First-principles data

We ran PET-OMat-S (machine-learned potential) on NaRhSe₂ (R3̄m, #166) and found that its shear modulus (VRH average) is 25.67 GPa, its E_VRH is 66.33 GPa, its C11 is 118.1 GPa, its C12 is 36.05 GPa, its C13 is 34.57 GPa and its C33 is 59.18 GPa.
When CoPdMnNi (R3̄m, #166) (superlattice with 4/4 periodicity) is calculated with SevenNet-l3i5 (machine-learned potential), the average volume per atom is 12.1 Å3/atom.
When CoPb₂ (I4/mcm, #140) is calculated with PBEsol+DMFT, the maximum dynamically screened moment of a d shell in the paramagnetic state is 0.466 μB, the maximum instantaneous local moment of a d shell is 1.481 μB and the m*/m_band is 1.700.
We ran HSE06@PBE on a sheet of CdBr2 (two layers, turned 180°, Br over Cd) and found that its E_vac − E_CBM is 3.80 eV.
We ran DFT-LDA on a sheet of CaMgSbI and found that its calculated VBM–CBM gap is 1.46 eV.
When B19 MoPt is calculated with HSE06 hybrid DFT, the heat of formation is -0.37 eV per atom.
We ran TM on SiSe₂ (Ibam, #72) and found that its calculated VBM–CBM gap is 2.09 eV. Experimentally, SiSe2 (phase not stated) has a band gap of 2.4 eV.
We ran HSE06 hybrid DFT on LaYAl₂O₆ (P4/mmm, #123) (superlattice with 2/2 periodicity) and found that its electron band mass is 0.46 m_0.
We ran WC on NbVC₂ (P4/mmm, #123) (superlattice with 1/1 periodicity) and found that its electronic density of states near the Fermi level (within about 0.4 eV) is 0.524 states/eV per atom.
We ran PET-OMat-S (machine-learned potential) on Nb₂CoIrNi₈ (Pmn2₁, #31) (superlattice with 2/2 periodicity) and found that its heat of formation is -0.19 eV per atom.
When Sr₂Fe₂As₂N (C2/m, #12) is calculated with DFT (PBEsol), the heat of formation is -0.79 eV per atom.
We ran TASK on NbMoSe₄ (R3m, #160) (superlattice with 1/1 periodicity) and found that its electronic density of states near the Fermi level (within about 0.4 eV) is 0.373 states/eV per atom.
We ran evGW@r²SCAN on In₃P₂As (I4̄m2, #119) and found that its calculated VBM–CBM gap is 0.99 eV.
When CuAgIn₂Te₄ (Pm, #6) (superlattice with 1/1 periodicity) is calculated with r2SCAN meta-GGA, the average volume per atom is 32.4 Å3/atom.
We ran DFT-LDA on ordered In₀.₅Ga₀.₅As (P3m1, #156) (superlattice with 1/1 periodicity) and found that its average volume per atom is 24.8 Å3/atom.
We ran PET-MAD-S 1.6 (machine-learned potential) on LaZrScSi (Amm2, #38) (superlattice with 1/1 periodicity) and found that its Θ_D (elastic) is 256.9 K.
We ran DFT (PBEsol) on MgCdTeSe (Cm, #8) (superlattice with 4/4 periodicity) and found that its average volume per atom is 24.0 Å3/atom.
When Co₃Ni₃Cu₂ (Pmm2, #25) (superlattice with 1/1 periodicity) is calculated with r²SCAN-L, the net magnetic moment μ is 0.84 μ_B/atom.
When TlF (Cmcm) is calculated with PBE0, the calculated VBM–CBM gap is 3.50 eV.
We ran DFT (PBEsol) on Au₃GaSe₄ (I4̄2m, #121) and found that its average volume per atom is 24.4 Å3/atom.
When Ta₂Te₂Se₃S₃ (Pm, #6) (superlattice with 1/1 periodicity) is calculated with r2SCAN meta-GGA, the calculated VBM–CBM gap is 0.00 eV.
We ran LAK on CaMg2InO (P4/mmm) and found that its electronic density of states near the Fermi level (within about 0.4 eV) is 0.270 states/eV per atom.
When Ga₂Al₂PAs₃ (Pmm2, #25) is calculated with DFT (PBEsol) (remark: doubtful), the electron band mass is 0.16 m_0.
We ran r2SCAN meta-GGA on hcp In (P6₃/mmc, #194) and found that its density ρ is 7.185 g/cm³ and its avg. distance from In to its 12 NNs is 3.349 Å. When In (I4/mmm) is measured, the density is 7.362 g/cm³ (293 K).